First-principles data

TiSi (Pnma), C interstitial ($\mathrm{C_{i}}$), another low site, C next to 4 Ti and 2 Si, 1.78 Å from the nearest ideal Ti site; r²SCAN; Bader charge of C -2.06 e; Bader volume of C 11.8 Å³
O(2×2)/Ru(0001) surface with hcp-site O at 1/4 ML coverage, C atom (bonded to 3 H and C; one of 2 alike) of intact adsorbed iPrOH, coverage 0.99 per nm²; r2SCAN on r2SCAN+rVV10 geometries; Bader charge of C (ground state) 0.01 e; range of the initial-state C 1s shifts over the like atoms (highest less lowest) 0.15 eV
clean Mo(110), C atom (in CH3; bonded to 3 H, and to 3 Mo of the surface) of the adsorbed product of the step InMe3 → InMe2* + Me*, coverage 0.89 per nm²; r2SCAN on r2SCAN+rVV10 geometries (remark: the product may have lower forms); Bader charge of C (ground state) -0.60 e; Bader charge of C (with the core hole, counting its charge) -1.29 e; adsorbate's gain of Bader electrons with the core hole (which overstates the charge transfer) 0.67
amorphous Al$_2$O$_3$ with a surface OH density of 7.2 nm⁻², C atom (bonded to 3 H and F) of intact adsorbed CH3F, coverage 0.90 per nm²; r2SCAN on r2SCAN+rVV10 geometries (remark: one small patch, and a learned potential made the glass; the surface is metastable, as it has a lower form; less sure, as electrons probably drifted into a level that the hole pulls down); Bader charge of C (with the core hole, counting its charge) -0.51 e; adsorbate's gain of Bader electrons with the core hole (which overstates the charge transfer) 0.15
Si(100)-(2×1), with one H on each dimer atom, C atom (in C10H24MoN3; bonded to 3 H and N; one of 2 alike) of the adsorbed product of the step Si-H* + Mo(NtBu)2(NMe2)2 → Si-Mo(NtBu)2(NMe2)* + HNMe2, coverage 0.85 per nm²; r2SCAN on r2SCAN+rVV10 geometries (remark: the product may have lower forms); Bader charge of C (ground state) 0.34 e; Bader charge of C (with the core hole, counting its charge) -0.75 e; adsorbate's gain of Bader electrons with the core hole (which overstates the charge transfer) 0.21
amorphous Si3N4 with 4.3 NH2 and 4.3 NH per nm², C atom (bonded to 3 H and C; one of 3 alike) of intact adsorbed AlEt3, coverage 0.86 per nm²; r2SCAN on r2SCAN+rVV10 geometries (remark: one small patch, and a learned potential made the glass; the surface is metastable, as it has a lower form); Bader charge of C (ground state) 0.00 e; Bader charge of C (with the core hole, counting its charge) -1.08 e; adsorbate's gain of Bader electrons with the core hole (which overstates the charge transfer) 0.07; range of the initial-state C 1s shifts over the like atoms (highest less lowest) 0.28 eV
bare CoSi$_2$(111) slab whose topmost trilayer is Si–Co–Si, C atom (in C4H12NSi; bonded to 3 H and C; one of 2 alike) of reacted SiH3(NEt2) (split into C4H12NSi (on Co and Si) and H (on Co and Si)), coverage 0.91 per nm²; r2SCAN on r2SCAN+rVV10 geometries (remark: other products may be lower); Bader charge of C (ground state) -0.01 e; Bader charge of C (with the core hole, counting its charge) -1.12 e; adsorbate's gain of Bader electrons with the core hole (which overstates the charge transfer) 0.38; range of the initial-state C 1s shifts over the like atoms (highest less lowest) 0.22 eV
amorphous SiO$_2$ bearing 4.1 fluorine atoms per square nanometer, C atom (in C3H6O; bonded to 3 H and C; C-C 1.51 Å) of reacted acetone (inserted into a surface Si-O bond), coverage 0.69 per nm²; r2SCAN on r2SCAN+rVV10 geometries (remark: one small patch, and a learned potential made the glass; the surface is metastable, as it has a lower form; other products may be lower); Bader charge of C (ground state) 0.04 e; Bader charge of C (with the core hole, counting its charge) -1.11 e; adsorbate's gain of Bader electrons with the core hole (which overstates the charge transfer) 0.15
amorphous HfO$_2$ with a surface OH density of 6.7 nm⁻², C atom (bonded to H, 2 C and Mg; one of 6 alike) of intact adsorbed MgCp2, coverage 0.84 per nm²; r2SCAN on r2SCAN+rVV10 geometries (remark: one small patch, and a learned potential made the glass; partly dissociated, with a bond stretched by over 18%); Bader charge of C (ground state) -0.18 e; Bader charge of C (with the core hole, counting its charge) -1.30 e; adsorbate's gain of Bader electrons with the core hole (which overstates the charge transfer) 0.08; range of the initial-state C 1s shifts over the like atoms (highest less lowest) 0.28 eV
gaseous bis(1-dimethylamino-2-methyl-2-propoxo)germanium (Ge(dmamp)2), C atom (bonded to 2 H, N and C; C-N 1.47 Å, C-C 1.56 Å), isolated molecule; r2SCAN on r2SCAN+rVV10 geometries; Bader charge of C (ground state) 0.29 e; Bader charge of C (with the core hole, counting its charge) -0.73 e
an extra C atom in amorphous TaN, in one cell, at the most stable site, with nearby atoms Ta 2.11, Ta 2.16, Ta 2.16, Ta 2.19, Ta 2.27, Ta 2.31 Å away; r²SCAN (remark: a most stable site has a host atom moved to another place, and a lower one may have been missed; a learned potential made the glass); Bader charge of C -1.88 e; rough partial volume of C 5.9 Å³; largest displacement of a host atom (one of N) 2.05 Å
TiN(111), with a full layer of O in the places of the next N, and H on one O in three, C atom (in C7H18NSi, which has no bond to the surface; bonded to 3 H and Si; C-Si 1.87 Å) of reacted trimethyl(pyrrolidino)silane (turned into C7H18NSi (with H from the slab, with no bond to the surface)), coverage 1.08 per nm²; r2SCAN on r2SCAN+rVV10 geometries (remark: an idealized termination; other products may be lower); Bader charge of C (ground state) -0.70 e
4H-SiC (P6$_3$mc), Ta interstitial ($\mathrm{Ta_{i}}$), 4H polytype, charge +1, atom: C with 3 Si at 1.81 to 1.90 Å and 1 Ta at 2.12 Å, 2.1 Å from the defect; r²SCAN; Bader charge of C (ground state) -2.45 e; change in the Bader charge of C (from the perfect crystal) 0.28 e
clean Rh(111), C atom (in C4H9S; bonded to 2 H and 2 C; one of 2 alike) of reacted BuSH (split into C4H9S (on Rh) and H (on Rh)), coverage 1.01 per nm²; r2SCAN on r2SCAN+rVV10 geometries (remark: other products may be lower); Bader charge of C (ground state) 0.03 e; Bader charge of C (with the core hole, counting its charge) -1.08 e; adsorbate's gain of Bader electrons with the core hole (which overstates the charge transfer) 0.43; range of the initial-state C 1s shifts over the like atoms (highest less lowest) 0.31 eV
clean Ir(111), C atom (in C4MoO4; bonded to O and Mo, and to Ir of the surface) of reacted Mo(CO)6 (split into C4MoO4 (on Ir) and 2 × CO (on Ir)), coverage 0.98 per nm²; r2SCAN on r2SCAN+rVV10 geometries (remark: other products may be lower); Bader charge of C (ground state) 0.77 e; Bader charge of C (with the core hole, counting its charge) 0.11 e; adsorbate's gain of Bader electrons with the core hole (which overstates the charge transfer) 1.01
clean AlN(10$\bar{1}$0), C atom (bonded to 3 H and N; one of 2 alike) of intact adsorbed SiMe3(NMe2), coverage 1.08 per nm²; r2SCAN on r2SCAN+rVV10 geometries (remark: at best metastable, as a reacted form is lower); Bader charge of C (ground state) 0.24 e; Bader charge of C (with the core hole, counting its charge) -0.83 e; adsorbate's gain of Bader electrons with the core hole (which overstates the charge transfer) 0.14; range of the initial-state C 1s shifts over the like atoms (highest less lowest) 0.12 eV
bare RuAl(110), C atom (bonded to H, 2 C and Zr; one of 5 alike) of intact adsorbed ZrCp(NMe2)3, coverage 1.00 per nm²; r2SCAN on r2SCAN+rVV10 geometries; Bader charge of C (ground state) -0.15 e; range of the initial-state C 1s shifts over the like atoms (highest less lowest) 0.08 eV
gaseous methoxo(methyl)bis(methylcyclopentadienyl)zirconium (Zr(MeCp)2Me(OMe)), C atom (bonded to 3 H and Zr), isolated molecule; r2SCAN on r2SCAN+rVV10 geometries; Bader charge of C (ground state) -0.42 e; Bader charge of C (with the core hole, counting its charge) -1.23 e
A-type La$_2$O$_3$, substitutional C on the O site (CO), charge -2, on the O site with 6 La at 2.73 Å, atom: C with 6 La at 2.67 to 2.69 Å and 6 O at 3.24 to 3.25 Å, part of the defect; r²SCAN; Bader charge of C (ground state) -2.02 e
gaseous N,N'-di-tert-butylacetamidine (HtBu-amd), C atom (bonded to 3 H and C; C-C 1.53 Å; the 2nd highest in binding energy of 3 such; one of 3 alike), isolated molecule; r2SCAN on r2SCAN+rVV10 geometries; Bader charge of C (ground state) -0.02 e; Bader charge of C (with the core hole, counting its charge) -1.11 e; range of the initial-state C 1s shifts over the like atoms (highest less lowest) 0.25 eV
bare C54-phase TiSi$_2$(001), C atom (bonded to H and 2 C) of intact adsorbed acetylacetone (enol), coverage 0.64 per nm²; r2SCAN on r2SCAN+rVV10 geometries (remark: the thin slab distorts; the surface is metastable, as it has a lower form); Bader charge of C (ground state) 0.04 e; Bader charge of C (with the core hole, counting its charge) -1.25 e; adsorbate's gain of Bader electrons with the core hole (which overstates the charge transfer) 0.54
bare W(110), C atom (in C2H5; bonded to 3 H and C, and to W of the surface) of reacted EtI (split into C2H5 (on W) and I (on W)), coverage 0.88 per nm²; r2SCAN on r2SCAN+rVV10 geometries (remark: other products may be lower); Bader charge of C (ground state) -0.06 e; Bader charge of C (with the core hole, counting its charge) -1.12 e; adsorbate's gain of Bader electrons with the core hole (which overstates the charge transfer) 0.58